Calculated properties

formula & case & theory & remark & result \\
\hline
amorphous Y-doped SiO$_2$ (7 cation % Y) & - & r²SCAN+rVV10 & a learned potential made the glass & volumetric mass density 2.370 g cm⁻³; Young's modulus of elasticity 62.375 GPa; average cation CN 4.089; mean bond length 1.675 Å; E$_{form}$ -3.005 eV/atom \\
amorphous GeO2 & interstitial Ag, mean over sites & HSE06 hybrid DFT & this method missed its lab check; a learned potential made the glass & unrelaxed charge transition level from E$_{VBM}$, +2 → +1 in the +2 geometry 1.50 eV; E$_c$ − E$_{vert}$(+2→+1) 3.73 eV; unrelaxed charge transition level from E$_{VBM}$, 0 → +1 in the 0 geometry 2.24 eV; E$_c$ − E$_{vert}$(0→+1) 2.99 eV; unrelaxed charge transition level from E$_{VBM}$, -1 → 0 in the -1 geometry 2.43 eV; E$_c$ − E$_{vert}$(-1→0) 2.80 eV \\
amorphous germanium-antimony-sulfur (29 at.% Ge, 28 at.% Sb and 43 at.% S) & - & r2SCAN meta-GGA & a learned potential made the glass & static dielectric constant ε$_0$ 22.230 \\
amorphous silicon-arsenic-tellurium (15 at.% Si, 23 at.% As and 62 at.% Te) & - & r²SCAN with HSE06's shift & a learned potential made the glass; this method failed a lab check: Tauc gap, between like materials & computed optical gap E$_{opt}$ from Tauc extrapolation 0.848 eV \\
amorphous germanium-arsenic-tellurium (32 at.% Ge, 33 at.% As and 35 at.% Te) & - & r²SCAN with HSE06's shift & a learned potential made the glass; this method failed a lab check: Tauc gap, between like materials & computed optical gap E$_{opt}$ from Tauc extrapolation 0.458 eV \\
amorphous gallium-germanium-selenium (12 at.% Ga, 25 at.% Ge and 63 at.% Se) & - & r²SCAN+rVV10 & a learned potential made the glass & phonon heat capacity C$_v$(100 K) in the harmonic approximation 0.219 kJ/(kg K); phonon heat capacity C$_v$(150 K) in the harmonic approximation 0.265 kJ/(kg K); phonon heat capacity C$_v$(200 K) in the harmonic approximation 0.289 kJ/(kg K); phonon heat capacity C$_v$(250 K) in the harmonic approximation 0.301 kJ/(kg K); phonon heat capacity C$_v$(300 K) in the harmonic approximation 0.308 kJ/(kg K); phonon heat capacity C$_v$(400 K) in the harmonic approximation 0.316 kJ/(kg K) \\
amorphous Si71Y13Al9Ti7 oxynitride with 5% N & - & HSE06 hybrid DFT & a learned potential made the glass & computed electronic band gap taking tail states into account 4.416 eV \\
amorphous (Al$_{0.62}$Y$_{0.31}$La$_{0.07}$)$_2$O$_3$ & - & r²SCAN+rVV10 & a learned potential made the glass & phonon heat capacity C$_v$(500 K) in the harmonic approximation 0.691 kJ/(kg K); phonon heat capacity C$_v$(600 K) in the harmonic approximation 0.720 kJ/(kg K) \\